PET-MAD-S 1.6 (machine-learned potential) predicts that Cs3RbBr4F4 (Amm2, #38) has an E_form of -2.05 eV/atom.